When the reaction AlH2(dmap)* → AlH2* + dmap* on Al/Cu-terminated η2-CuAl(001) (axes b < c < a) (dmap: 1-dimethylamino-2-propoxide) is calculated with RPBE//rev-vdW-DF2, the activation energy (E<sub>a</sub>) relative to the adsorbed reactant state is 1.72 eV and the transition-state energy relative to the gas-phase reactant is 0.28 eV.
We ran HSE06-D3(BJ)//r2SCAN+rVV10 on the reaction Hf* + 4 F* + 4 CH3OH(g) → Hf(OCH3)4(g) + 4 HF(g) at the added Hf atom (originally bonded to 6 F) on HfF<sub>4</sub>(100) with a single HfF<sub>4</sub> unit added (periodic surface cell, 1.52 nm² in area) (remark: r2SCAN+rVV10 missed its lab check on which materials etch) and found that its overall reaction energy per atom removed is 3.39 eV.
When the transition state of the gas-phase reaction Hf(MeCp)2(CH3)2 + Si(OH)(NH2)3 → Hf(OSi(NH2)3)(MeCp)2(CH3) + CH4 (singlet path; second reactant: a molecular model of a silanol on nitride; surface modeled: silicon nitride) is calculated with ωB97X-D3(BJ), the forming H–C bond length is 1.52 angstrom and the MBO of the forming H–C bond is 0.33.
We ran DD-RSH-CAM on In at the Ga position (In<sub>Ga</sub>) in gallium aluminum antimonide GaAlSb<sub>2</sub> (space group P-4m2) (alloy with ordered site occupancies) and found that its only thermodynamically stable charge state is 0.00 e.
We ran r2SCAN+rVV10 on the reaction O-AlMe2* + AcOH → O-AlMe(OAc)* + CH4 (co-reactant's ligand exchange; following O-H* + AlMe3 → O-AlMe2* + CH4; the grafted Al is bonded to one O and one OH of the surface) on α-cristobalite SiO2(101) with 4.9 single silanols per nm² (1.63 nm² cell) and found that its saddle-point distance R(H···C) of the bond formed in the reaction is 1.45 angstrom, its saddle-point distance R(Al···O) of the bond formed in the reaction is 1.87 angstrom, its TS bond length of the scissile O-H bond is 1.19 angstrom, its TS bond length of the scissile Al-C bond is 2.08 angstrom and its lower bound on the magnitude of the TS imaginary frequency is 819 1/cm.
When Si in fcc Al at the Σ = 11 symmetric tilt boundary, GB plane (332), rotation axis [1-10] (solute coverage of one atom per 1.12 nm²) is calculated with r²SCAN (remark: only its sign was checked against measurements), the ΔW<sub>sep</sub> per solute atom (Rice-Wang), as-cleaved solute site, negative for embrittlement is 0.06 eV and the segregation-induced change in ideal work of fracture per unit area, solute staying at its as-cleaved site is 0.01 J/m2.
When zinc blende AlN with Mg on 25% of the cation sites and Hf on 25% of the cation sites (stress-free, one quasi-random Al24Mg12Hf12N48 cell) is calculated with GGA-PBEsol (remark: not checked against measurements), the relative energy (wurtzite phase = 0) is -21.6 meV per formula unit.
We ran RPBE ΔSCF on r2SCAN+rVV10 geometries on an N atom (bonded to 2 C and Zr; N-C 1.45 to 1.46 Å, N-Zr 2.08 Å) of intact adsorbed Zr(NEtMe)4 on bare Cu(111) (coverage 0.67 per nm²) (remark: its lab check passed, but had no case like this; the hole is probably overscreened in this small cell; a charge-transfer final state, so the main line may lie higher) and found that its binding energy of the N 1s photoemission line (zero at the Fermi level, calibrated using one measured line) is 397.87 eV.
We ran optB88-vdW//rev-vdW-DF2 on SiH<sub>2</sub>Cl on Ni/Si-terminated NiSi(111) with 6.9 preadsorbed Cl atoms/nm² (slab area 1.16 × 10⁻¹⁴ cm² per cell) (remark: the same calculation in rev-vdW-DF2 missed its lab check on clean surfaces) and found that its ΔE<sub>form</sub> with SiH<sub>4</sub>, HCl and H<sub>2</sub> gases as the energy reference is -1.13 eV and its E<sub>ads</sub> − E<sub>ads</sub>(clean surface), positive if weaker is 0.70 eV.
We ran r²SCAN on an O atom (bonded to 4 In; 3.42 Å from the defect) at an O vacancy (charge +2; the missing O was bonded to 4 In; nearest metals In at 1.8 Å, In at 2.4 Å, In at 2.9 Å, In at 3.0 Å and Zn at 3.2 Å) in amorphous oxide of In and Zn in the atomic ratio 5:1 (remark: not checked against measurements; a learned potential made the glass; without the cell's charged background, about 0.2 eV higher per unit of positive charge; with the core hole its sign may differ) and found that its initial-state O 1s core-level shift (CLS) from the mean O binding energy in the defect-free film is 0.07 eV and its O 1s binding energy shift without final-state effects, relative to the same atom in the absence of the defect is -0.28 eV.
We ran r2SCAN + one-dimensional multiphonon theory with HSE06 coupling on antisite In on the P sublattice (In<sub>P</sub>) in indium phosphide InP (net magnetization 1 μB (q = -1), 0 μB (q = -2)) (remark: one charge would lose its carrier to a band; depends on where the coupling is taken; such values missed their lab check badly, and real capture can be far faster) and found that its σ<sub>n</sub>(T = 300 K) for direct multiphonon capture of an electron at a defect of charge -1 is 3.1e-20 cm².
When the etch step (*P)2(*PCl)GaCl → the surface without it + GaCl(g) (GaCl leaving; once the site has reacted with 1 Cl2) on (110)-oriented GaP with a clean surface (periodic surface cell, 1.25 nm² in area) is calculated with RPBE//r2SCAN+rVV10 (remark: not checked against measurements; it's only for a move to another site), the ΔE to the adsorbed final state, prior to desorption is 1.26 eV.
When an ordered monolayer of the carboxylic acid C11H5F17O2 (R-COOH → RCOO* + ½ H2, R = 1H,1H,2H,2H-perfluorodecyl) on clean titanium (0001) surface (molecular coverage 2.25 nm⁻², 1 per periodic cell) is calculated with optB88-vdW on rev-vdW-DF2 geometries (remark: not checked against measurements; r2SCAN+rVV10's magnetism here may be an artefact; noisy by about 0.05 eV), the surface work function prior to functionalisation is 4.58 eV.
When an O atom (bonded to 2 In and 1 Ga; 2.61 Å from the defect) at an O vacancy with one H 4.3 Å away (charge +1; as H on metal; the missing O was bonded to 1 In and 2 Ga; the metals nearest to the vacant site are Ga at 1.9 Å, In at 2.0 Å, Ga at 2.3 Å, In at 2.9 Å and Ga at 3.5 Å) in amorphous oxide of In and Ga in the atomic ratio 1:2 is calculated with LAK on r2SCAN geometries (remark: such values missed their lab check; a learned potential made the glass), the ¹⁷O quadrupole coupling C_Q (eQV_zz/h) is 3.97 MHz.
We ran r²SCAN on BP (F-43m) with Ge on 6.25% of the B sites (2.7×10²¹ cm⁻³) (periodic array of neutral dopants, at the undoped r2SCAN lattice, no spin-orbit coupling) (remark: not checked against measurements) and found that its shift of the valence band maximum on doping, referenced to the host atomic cores is -0.050 eV, its fraction of spectral weight preserved at the valence band edge is 97 %, its Ge share of the VB edge is 4.2 %, its change in CBM energy due to doping, with the host atom cores as reference is -0.230 eV, its spectral weight retained by the conduction band edge is 93 % and its Ge contribution to the conduction band minimum is 8.4 %.
We ran PBEsol ΔSCF on r2SCAN geometries on the complex formed by P at the Si position and P at the Si position (P<sub>Si</sub>–P<sub>Si</sub>) in sinoite (Si<sub>2</sub>N<sub>2</sub>O) (charge -2, atom: P with 3 N at 1.53 to 1.70 Å and 1 O at 1.60 Å, part of the defect) (remark: such values missed their lab check, which had only other elements) and found that its P 2p core-level binding energy shift relative to substitutional P on the Si site in charge state +1 is -2.83 eV.
When the •Ge≡Ge3 defect near the GeO<sub>2</sub>/Ge(001) interface in model 2 (0.2 Å into the Ge from interface 2, total charge 0, reaction: Ge• + H2 → Ge-H + H) is calculated with HSE (remark: one path at one site in one model; not checked against measurements), the ΔE of reaction, isolated reactants to isolated products is 1.51 eV.
We ran HISS on Mg on Si's site next to interstitial C in 4H-SiC (space group P63mc) (on the quasi-cubic site of Si, net spin 0 μB at charge +2 and 1 μB at charge +1, in a metastable form at charge +2) (remark: it has rearranged away from the named sites; the same atoms are lower as another defect; this method missed its lab check) and found that its charge-state transition level (+1/+2) referenced to the VBM is 0.50 eV and its charge-state transition level (+1/+2) under the CBM is 3.18 eV.
When the etch step (*GeH)(*Si)2Si(OH) + HF(g) + HF(g) → (*Si)2SiF(OH) + *GeH2 + HF(g) (HF breaking the Si-Ge dimer bond, with a second HF as the proton's relay) on Si0.5Ge0.5(100), with OH on each dimer's Si and H on its Ge, on alternate sides of the row (at the Si that starts bonded to O at 1.66, Si at 2.35, Si at 2.36 and Ge at 2.47 Å, whose 2.47 Å bond breaks, 1.22 nm² cell) is calculated with r2SCAN+rVV10 (remark: one random arrangement of the alloy), the change in outward dipole moment per cell after the reaction step and removal of any gaseous product, relative to the surface before the step is -0.04 e Å.
When an O atom (bonded to 2 Ga and 1 Zn; 2.89 Å from the defect) at an O vacancy (charge 0; the missing O was bonded to 1 In and 2 Ga; nearest metals Ga at 1.4 Å, Ga at 1.5 Å, In at 3.3 Å, In at 3.4 Å and Ga at 3.5 Å) in amorphous In-Ga-Zn oxide (In:Ga:Zn = 1:2:1) is calculated with r²SCAN (remark: not checked against measurements; a learned potential made the glass; includes a lasting rearrangement of the glass; with the core hole its sign may differ), the initial-state O 1s core-level shift (CLS) from the mean O binding energy in the defect-free film is -0.40 eV and the O 1s binding energy shift without final-state effects, relative to the same atom in the absence of the defect is -0.06 eV.
When the complex formed by Lu at the Hf position and S at the O position (Lu<sub>Hf</sub>–S<sub>O</sub>) in monoclinic HfO<sub>2</sub> (space group P2<sub>1</sub>/c) (charge 0, spin 1/2, on the O site with 3 Hf at a mean 2.08 Å, about C1 symmetry, nucleus: S with 2 O at 2.35 to 2.57 Å, 3 Hf at 2.44 to 2.76 Å and 1 Lu at 2.89 Å, part of the defect and with the most spin) is calculated with PBEsol on HSE06 geometries (remark: this charge is never the stable one; the isotropic part lacks core polarization), the ³³S Fermi contact hyperfine coupling is 27.3 MHz and the ³³S anisotropic hf interaction constant b (A<sub>parallel</sub> = a<sub>iso</sub> + 2b) is 53.7 MHz.
When the recoil ejection of Cl from the surface of (100) surface of molybdenum, initially bare, with 7.6 chlorine atoms added per square nanometer (primary knock-on atom Cl in the topmost position, 2 Cl–Mo bonds to the slab, directed along the normal toward vacuum, 0.79 nm² cell, 0 K) is calculated with PBEsol on r2SCAN geometries (remark: the same calculation in r2SCAN missed its lab check on differences between elements' cohesive energies), the single-point removal energy of neutral Cl with no geometry optimization is 4.67 eV.
We ran PBE0-D3(BJ)/SMD//B3LYP-D4 with no outer waters on the aqueous conversion of [V(C6H5O7)(H2O)3] (octahedral, triplet, ligand bound by 1 alcohol O and 2 carboxyl O, protonated at carboxyl O) to [V(C6H5O7)(H2O)4] (capped trigonal prismatic, triplet, ligand bound by 1 alcohol O and 2 carboxyl O, protonated at carboxyl O) (balanced by liquid water; ligand, in any protonation state: citrate) (remark: not checked against measurements) and found that its standard free energy change ΔG° at 25 °C is 37.7 kJ/mol.
We ran GGA-PBEsol on In migration by the vacancy mechanism in Ni (space group Fm-3m) (path: the lowest for long-range travel, on Ni's site, paired with a vacancy of Ni) (remark: the same calculation in RPBE missed its lab check) and found that its activation volume for migration (positive when the barrier increases with pressure) is 1.7 Å³, its biaxial strain sensitivity of the activation energy for migration, (111) plane, tension positive, signed minimum over orientations is -47 meV/%, its maximum ∂E<sub>m</sub>/∂ε<sub>biax</sub> over orientations, (111) plane, tensile strain positive is -23 meV/%, its lower limit over orientations of the slope of hopping barrier versus tensile strain, uniaxial loading along [100] is -93 meV/% and its largest (most positive) strain coefficient of the migration energy among orientations, under uniaxial tension along [100] is 52 meV/%.
When the transition state for gas-phase oxidative addition of N<sub>2</sub>H<sub>4</sub> to MoI<sub>4</sub> to give Mo(NH<sub>2</sub>)<sub>2</sub>I<sub>4</sub> (step 2 of 2 along the triplet reaction coordinate) is calculated with ωB97X-D3(BJ), the imag. freq. (abs. value) is 984 1/cm, the net Hirshfeld charge on the first reactant moiety is -0.15 e and the sum of atomic spin populations over the first reactant is 1.41.
When the In adatom on single-layer 1T-ZrS<sub>2</sub> is calculated with r2SCAN+rVV10 (remark: this method missed its lab check on barriers; may depend on the cell and k-mesh), the minimum activation energy for surface diffusion by hopping is 0.118 eV.
When the gas-phase reaction CrCp2 + NH3 → CrCp(NH2) + CpH is calculated with PBE0-D3(BJ) (remark: not checked against measurements; a ground state's spin is unsure), the ΔS of reaction at T = 298 K and p = 1 bar is 70 J/(mol K).
When a C atom (bonded to H and 2 C, and to Ru of the surface; C-C 1.44 to 1.45 Å, C-surface Ru 2.42 Å) of intact adsorbed Mo(C6H6)2 on bare Ru(0001) (coverage 0.99 per nm²) is calculated with RPBE ΔSCF on r2SCAN+rVV10 geometries (remark: not checked against measurements; partly dissociated, with a bond stretched by over 18%; at best metastable, as a reacted form is lower), the core-level C 1s binding-energy shift (relative to C bonded to H, 2 C and Mo in gaseous Mo(C6H6)2, after adding the adsorbate-free surface's work function) is -0.51 eV.
We ran PBE0-D3(BJ)/SMD//B3LYP-D4 on the aqueous oxidation of the Si-P bond of SiH2(OH)-PH2 (a cluster model of phosphorus-doped silicon) by ClO⁻ (explicit solvation by 3 extra waters, 1 molar etchant, oxidation in more than one elementary step) (remark: this method missed its lab check; only the oxidant's O transfer was searched, and its Cl transfer may be much faster) and found that its Gibbs free energy of activation ΔG‡ at 25 °C for the greatest climb from the reactants or any previously reached minimum is 37.8 kJ/mol and its log10 of the pseudo-first-order Eyring rate constant per bond in s⁻¹ at 25 °C and 1 mol/L etchant is 6.2.
We ran PBEsol on r2SCAN geometries on Sn migration by the vacancy mechanism in HfC (space group Fm-3m) (on C's site, paired with a vacancy of C) (remark: not checked against measurements) and found that its vacancy–solute binding energy, positive for attraction is 0.18 eV.
When a surface Co atom (bonded to H and 9 Co; level with the adsorbate-free surface's top heavy atom; one of 2 alike) beside the adsorbed product of the step NH3 → NH2* + H* (NH3 dissociates at a bond to H) on bare Co(0001) (coverage 1.19 per nm²) is calculated with r2SCAN ΔSCF on r2SCAN+rVV10 geometries (remark: its calibration, in a metal, may not carry over; the product may have lower forms; about the mean of a spin-split line), the binding energy of the Co 2p3/2 photoemission line (zero at the Fermi level, calibrated using one measured line) is 778.37 eV.
When interstitial hydrogen near the interface of a HfO<sub>2</sub> layer on Ga-terminated GaAs(001) (0.7 Å into the amorphous HfO2 from interface 2, the lower cation-terminated (001) face of GaAs against HfO2, bonded to 1 O at charge +1, bonded to 1 O at charge -1, Fermi level at the VBM of GaAs, against H2 molecules) is calculated with HSE (remark: one site in one model; not checked against measurements), the defect formation energy in charge state +1 is -1.40 eV.